Calculations on the O–N complex (O(S)–N(S)) in 2H-molybdenum disulfide (2H polytype, at the measured lattice, charge -1, atom: O with 3 Mo at 2.08 Å and 1 N at 2.39 Å, part of the defect) with PBEsol ΔSCF on r2SCAN geometries (remark: such values missed their lab check) yield an O 1s XPS chemical shift vs. O on the S site (q = 0) of -0.68 eV. With rev-vdW-DF2, we obtain for the Al(CH3)3 + TiBr4 → Al(CH3)3Br + TiBr3 reaction with all species adsorbed on Al-terminated Al3Ti(110) a breaking Ti-Br bond distance at the TS of 3.93 Å, a TS Al···Br distance (bond formation) of 2.77 Å, a TS imaginary mode frequency with a frozen slab (absolute value) of 29 cm⁻¹, a transition-state net Bader charge of the adsorbate of -1.79 e and a ΔE_ZPE‡ for the forward reaction of 0.00 eV. With rev-vdW-DF2, we obtain for RuCp2 adsorbed on Ru(0001) an adsorption zero-point energy difference, adsorbed minus free state of -0.05 eV, a Bader charge on the adsorbate (net) of 0.06 e, a work function change upon adsorption at one adsorbate per 1.59 nm² of -1.31 eV and an upper end of the adsorbate's harmonic vibrational spectrum of 3156 cm⁻¹. With ωB97M-V//r2SCAN+rVV10, we obtain for the reaction [C4H9O3P]H* + HfCl4 → [C4H9O3P]HfCl3* + HCl at a full inhibitor layer of butylphosphonic acid (bound by BuPO3H2 + H* → PC4H10O3* + H2; 5.1 per nm²) on Si(100)-(2×1) with two H per dimer, one on each dimer atom (1.18 nm² cell) (remark: not checked against measurements; a chelated product may be lower) an overall energy change of reaction from isolated reactants to isolated products of 1.61 eV. Calculations on CO/h-BN (single molecule, free-standing monolayer, vacancy of one N and its three neighbours, 6 rim atoms replaced by O) (at the transition state for passing through) with r2SCAN+rVV10 yield a maximum guest harmonic frequency in the rigid-sheet approximation of 2211 cm⁻¹, a 2nd highest guest harmonic frequency in the rigid-sheet approximation of 262 cm⁻¹, a 3rd highest harmonic vibrational frequency of the guest (sheet fixed) of 258 cm⁻¹, a harmonic frequency of the guest's 4th highest mode (frozen sheet) of 218 cm⁻¹, a harmonic frequency of the guest's 5th highest mode (frozen sheet) of 199 cm⁻¹ and a frozen-sheet imaginary wave number ν̃‡ along the reaction coordinate of 102 cm⁻¹. With transition-state theory on r2SCAN+rVV10, we obtain for the reaction [C6H6N]* + MoCl5 → Cl* + [C6H6N]MoCl4 at a full inhibitor layer of aniline (bound by aniline + OH* → C6H6N* + H2O; 2.7 per nm²), less one molecule per cell, on amorphous MoO3 with 4.1 OH/nm² (model of the native oxide on Mo) (1.46 nm² cell, gas at 10 Pa) (remark: not checked against measurements; a structure isn't fully relaxed; an inhibitor lifts off the surface, over an unknown barrier; from a constrained structure, not a true saddle; its electronic state is in doubt; one patch of a glass that a learned potential made; with estimated vibrations) a log10(r_net / s⁻¹) per site at 250 °C, competing reactions neglected of 2.2, a log10(r_net / s⁻¹) per site at 400 °C, competing reactions neglected of 4.0 and a log10(r_net / s⁻¹) per site at 550 °C, competing reactions neglected of 3.7. Calculations on the gas-phase reaction BHI2 → BI + HI with PBE0-D3(BJ) (remark: the same calculation in ωB97M-V missed its lab check on main-group barriers; the saddle lies below the separated products) yield an activation enthalpy at 298 K (one step) of 346.5 kJ/mol and an activation entropy ΔS‡ at 298 K, 1 bar, one step of 38 J/(mol K). Calculations on the gas-phase dissociative ionization e⁻ + MoF3Cl → MoF2Cl + F⁺ + 2 e⁻ with r2SCAN-D4//ωB97X-D3(BJ) (remark: not checked against measurements) yield a thermodynamic threshold energy at 0 K of 22.31 eV. Calculations on the gas-phase reaction TiCp2F2 → TiCp2F + F with a collision-limit estimate on CCSD(T)//PBE0-D3(BJ) (remark: not checked against measurements) yield a log10 of the upper limit to the high-pressure-limit rate constant (s⁻¹) at 200 °C of -33.3, a log10 of the upper limit to the high-pressure-limit rate constant (s⁻¹) at 300 °C of -24.4 and a log10 of the upper limit to the high-pressure-limit rate constant (s⁻¹) at 400 °C of -18.1. With optB88-vdW//rev-vdW-DF2, we obtain for Rh(cyclo[CH2CH2CHCHCH2CHCHCH])(EtCp) adsorbed on Rh(111) (remark: the same calculation in rev-vdW-DF2 missed its lab check) a formation energy, ΔE_form, using solid Rh, CH4 gas and H2 gas as references of 12.23 eV. Calculations on a Zn dopant on a Ti site (Zn(Ti)) in tetragonal lead titanate [P4mm] with DD-RSH-CAM (remark: may be too deep; a charge may not be stable) yield a FWHM at 300 K of the luminescence from electron capture by a centre of charge -1 of 0.57 eV. With r2SCAN-D4/SMD//B3LYP-D4 with no outer waters, we obtain for the aqueous half-reaction [Ir(OH)5(H2O)]⁻ + H⁺ + e⁻ ⇌ [Ir(OH)4(H2O)2]⁻ (remark: the same calculation in ωB97M-V/SMD missed its lab check; the method's mean absolute error on like measurements is 0.26 V) an E° vs SHE of -0.18 V. With HISS, we obtain for a threefold-coordinated Si atom with one dangling bond and three C neighbours, near the interface between SiO2 and the polar (0001) and (000-1) faces of 4H-SiC (model no. 2) (0.8 Å into the 4H-SiC from interface 1, the Si face, (0001), of 4H-SiC against SiO2, Fermi level at the VBM of 4H-SiC, against H2 molecules) (remark: one site in one model; not checked against measurements) an E^f (q = +1), H-passivated site as reference of -0.50 eV, an E^f (q = 0), H-passivated site as reference of 1.57 eV and an E^f (q = -1), H-passivated site as reference of 5.00 eV. With DFT (r2SCAN), we obtain for an O atom (bonded to 1 In, 1 Ga and 2 Zn; 2.76 Å from the defect) at interstitial H (charge +1; as a hydroxyl; nearest metals Ga at 2.3 Å, Zn at 2.4 Å, Zn at 2.5 Å, Zn at 2.6 Å and In at 3.1 Å) in amorphous In-Ga-Zn oxide (In:Ga:Zn = 1:1:2) (remark: not checked against measurements; a learned potential made the glass; without the cell's charged background, about 0.2 eV higher per unit of positive charge; with the core hole its sign may differ) an O 1s BE shift (initial state only) vs. mean O BE of the defect-free film of -0.25 eV and an O 1s binding energy shift in the initial-state approximation, relative to the same atom without the defect of 0.14 eV. Calculations on the exchange reaction SiCl(CH3)3(g) + Zn(C2H5)2(g) → Si(CH2CH3)(CH3)3(g) + Zn(C2H5)Cl(g) with ωB97X-D3(BJ) yield an internuclear separation of the reacting Si–Cl bond in the first reactant of 2.08 Å, a Mayer bond index for the Si-Cl bond that reacts in the first reactant of 1.09, a Hirshfeld stockholder charge of the first reactant's silicon atom of 0.39 e, a length of the reacting Zn–C bond in the second reactant of 1.96 Å, a Mayer bond order of the reacting Zn-C bond in the second reactant of 0.97 and a Hirshfeld partial charge on the Zn atom of the second reactant of 0.48 e. Calculations on coherently strained Ag on Au(111) with r2SCAN+rVV10 (remark: this method missed its lab check on wetting) yield a layer 1 addition energy per atom, relative to the equilibrium bulk metal (negative: wets) of -0.04 eV, a ΔEf (ML 2) per atom vs. unstrained bulk metal of -0.03 eV, a ΔEf (ML 3) per atom vs. unstrained bulk metal of 0.01 eV, an excess surface energy of the monolayer-covered substrate over the bare substrate, bulk-metal reference of -0.09 J/m^2, an adsorption energy per atom of the first monolayer, free-atom reference (positive = exothermic) of 3.21 eV and an energy per atom to bury the first monolayer beneath the top substrate layer of -0.15 eV. Calculations on the reaction O-H* + O-ZnMe* → (O)2Zn* + CH4 (later ligand exchange; following O-H* + ZnMe2 → O-ZnMe* + CH4; the grafted Zn is bonded to one O of the surface) on a-SiO2 surface, OH coverage 4.1 nm⁻² (1.45 nm² cell) with r2SCAN+rVV10 (remark: may be largely strain; one patch of a glass that a learned potential made) yield a new Zn-O bond length in the product of 1.79 Å. With binary-encounter-Bethe (BEB) theory on Hartree-Fock orbitals with an ωB97M-V threshold, we obtain for gaseous CF3SO3H (name: trifluoromethanesulfonic acid) (remark: not checked against measurements) a total ionisation cross section σ_ion for 15 eV electrons of 0.135 Å², a total ionisation cross section σ_ion for 20 eV electrons of 1.00 Å², a total ionisation cross section σ_ion for 30 eV electrons of 3.88 Å², a total ionisation cross section σ_ion for 50 eV electrons of 7.48 Å², a total ionisation cross section σ_ion for 70 eV electrons of 9.10 Å² and a total ionisation cross section σ_ion for 100 eV electrons of 9.89 Å². Calculations on lithium monoboride [P63/mmc] with DFT (PBEsol) (remark: not checked against measurements; the lattice has imaginary phonons at 295 K in one or more functionals) yield a product of bulk resistivity and electron mean free path for current along a, with constant mean free path of 54.5 ×10⁻¹⁶ Ω m², a resistivity–mean free path product for transport along c, constant-λ approximation of 7.43 ×10⁻¹⁶ Ω m² and a ρλ averaged over directions at constant λ of 17.5 ×10⁻¹⁶ Ω m². With ωB97M-V//ωB97X-D3(BJ), we obtain for the gas-phase dissociation MgCl(OMe)⁻ → MgCl⁻ + OCH3 (remark: not checked against measurements) an E_diss at 0 K of 2.99 eV. With r2SCAN-D4/SMD//B3LYP-D4, we obtain for H2O2 + Si(OH)3(SiH3) → H2O + Si(OH)3(OSiH3) (in water) (undissociated molecules at 1 mol/L in pure water, no explicit solvent) (remark: checked against only a few measurements) a ΔG at 25 °C of -536.5 kJ/mol. With PBE0-D3(BJ)//ωB97X-D3(BJ), we obtain for the gas-phase dissociative electron attachment e⁻ + Si(tBu)Cl2 → SiCl2 + tBu⁻ (remark: not checked against measurements) a thermodynamic threshold energy at 0 K of 1.99 eV. With HSE06 on r2SCAN geometries, we obtain for an In atom (bonded to 5 O; 2.66 Å from the defect) at interstitial H (charge -1; as a hydroxyl; nearest metals In at 2.3 Å, Zn at 2.4 Å, Zn at 2.6 Å, In at 2.7 Å and Zn at 2.7 Å) in amorphous In-Zn oxide (In:Zn = 1:3) (remark: such values missed their lab check, which had only other elements; a learned potential made the glass; it may ionize in a larger cell; metals trap two of the electrons, and in HSE06 such forms are almost never as stable as charge +1) a C_Q (e²qQ/h) of ¹¹⁵In of 277 MHz. Calculations on the sixth transition state in the aqueous cleavage of the Si-N bond of Si(NH2)3-NHSiH3 (a cluster model of silicon nitride) by HF with H3O⁺ (3 further explicit waters, etchant at 1 mol/L, its parts already together, associative path; at this point: Si-N breaks) with B3LYP-D4/C-PCM yield a r(Si–N_leaving) of 2.707 Å and an abs(ν_imag) of 106 cm⁻¹.